Calculated properties

ordered Sc0.625In0.375N [P4mm]; DFT-r2SCAN; formation enthalpy -1.32 eV per atom